Computed values

RbSr4B3O9 [Ama2], holes | r2SCAN+SOC (remark: The holes are so heavy that they may hop rather than move in bands, which the calculation assumes) | Seebeck coefficient α for a doping density of 1e+18/cm³ at 900 K: 776 μV K⁻¹ | Seebeck coefficient α for a doping density of 1e+19/cm³ at 900 K: 578 μV K⁻¹ | Seebeck coefficient α for a doping density of 1e+20/cm³ at 900 K: 379 μV K⁻¹ | Seebeck coefficient α for a doping density of 1e+21/cm³ at 900 K: 176 μV K⁻¹
Cu2CdGeTeS3 [Cm] | r2SCAN meta-GGA | wavenumber of the highest-lying longitudinal polar phonon: 365 1/cm
PrSO5H [P21/c], calculated at 300 K | r2SCAN meta-GGA | a-axis lattice thermal conductivity: 2.8 W/m·K | κ_lat (b axis): 2.0 W/m·K | c-axis phonon thermal conductivity kph: 2.2 W/m·K
MgLa2O4 [Cmce], holes | r2SCAN+SOC | largest ratio of power factor to scattering time at 300 K: 19 ×10¹⁰ W/(m K² s) | largest ratio of power factor to scattering time at 600 K: 37 ×10¹⁰ W/(m K² s) | largest ratio of power factor to scattering time at 900 K: 46 ×10¹⁰ W/(m K² s)
Li2CrO4 [R-3], holes | r2SCAN+SOC (remark: The holes are so heavy that they may hop rather than move in bands, which the calculation assumes) | Seebeck coefficient α for a doping density of 1e+18/cm³ at 600 K: 828 μV K⁻¹ | Seebeck coefficient α for a doping density of 1e+19/cm³ at 600 K: 629 μV K⁻¹ | Seebeck coefficient α for a doping density of 1e+20/cm³ at 600 K: 431 μV K⁻¹ | Seebeck coefficient α for a doping density of 1e+21/cm³ at 600 K: 232 μV K⁻¹
Sn2CuAs3 [Cc], calculated at 300 K | r2SCAN+rVV10 | cubic anharmonicity of the forces at classical thermal amplitudes as a percentage of the harmonic term: 19 | four-phonon percentage of the total scattering rate of heat-carrying phonons: 12 | percentage contribution of tunneling to thermal conductivity: 1
In2BaP2 [P21/m] | r2SCAN+rVV10 | mean on-site interatomic force constant (IFC) for Ba: 61 N/m | mean on-site interatomic force constant (IFC) for In: 115 N/m | mean on-site interatomic force constant (IFC) for P: 114 N/m
CsLiSO3·2H2O [Cm], holes | r2SCAN+SOC | largest ratio of power factor to scattering time at 300 K: 12 ×10¹⁰ W/(m K² s) | largest ratio of power factor to scattering time at 600 K: 16 ×10¹⁰ W/(m K² s) | largest ratio of power factor to scattering time at 900 K: 15 ×10¹⁰ W/(m K² s)
I-copper(I) tetrathiomolybdate [I-42m], calculated at 600 K | r2SCAN+rVV10 | median group velocity of heat-carrying phonons along the direction of lowest thermal conductivity: 1.6 km/s | median lifetime of the phonons responsible for heat conduction along the hardest heat-flow direction: 22 ps
MgRbP [P4/nmm], calculated at 600 K | r2SCAN+rVV10 | cubic anharmonicity of the forces at classical thermal amplitudes as a percentage of the harmonic term: 26 | four-phonon percentage of the total scattering rate of heat-carrying phonons: 15 | percentage contribution of tunneling to thermal conductivity: 6
SrP [P-62m] | r2SCAN meta-GGA | powder SHG coefficient: 2.38 pm/V | largest nonlinear optical coefficient d with fundamental and second harmonic polarised in the same direction: 3.45 pm/V | Miller coefficient: 0.013 pm/V
Ba3(PSe4)(PO4) [P-1] | r2SCAN+SOC | Seebeck coefficient S (undoped, DOS scattering, 900 K): -309 μV K⁻¹
pabstite (SnBaSi3O9), calculated at 600 K | r2SCAN meta-GGA | a-axis lattice thermal conductivity: 1.6 W/m·K | κ_lat (b axis): 1.6 W/m·K | c-axis phonon thermal conductivity kph: 2.5 W/m·K
G-phase Co16Zr6Ge7 | r2SCAN meta-GGA | root-mean-square displacement of Zr along one axis at 298 K: 0.065 Å | root-mean-square displacement of Co along one axis at 298 K: 0.064 Å | root-mean-square displacement of Ge along one axis at 298 K: 0.064 Å
TaGaBa2O6 [Fm-3m], conduction-band electrons | r2SCAN+SOC | Seebeck coefficient α for a doping density of 1e+18/cm³ at 600 K: -764 μV K⁻¹ | Seebeck coefficient α for a doping density of 1e+19/cm³ at 600 K: -566 μV K⁻¹ | Seebeck coefficient α for a doping density of 1e+20/cm³ at 600 K: -370 μV K⁻¹ | Seebeck coefficient α for a doping density of 1e+21/cm³ at 600 K: -187 μV K⁻¹
Ga5As2PS3 [Pmm2] | r2SCAN meta-GGA | refractive index for polarisation parallel to the a-axis: 2.797 | refractive index for polarisation parallel to the b-axis: 2.721 | n (E ∥ c): 2.759